DFT results

compound  symmetry  theory  net spin moment [μB per atom]
LiY₄Ni₃  I4/mmm  DFT-r2SCAN  0.00
Ni4Al  I4/m  DFT-r2SCAN  0.31